DFT results

PBE linear response gives tetragonal MnCr2O6 [P42/mnm] (transition: Curie) a Weiss temperature from linear-response exchange parameters of 131 K.
PBE linear response gives tetragonal ZrFe4Zn4Al4 [I4/mmm] (transition: Curie) a Weiss temperature from linear-response exchange parameters of 681 K and a width of the magnon spectrum calculated by linear response of 447 meV.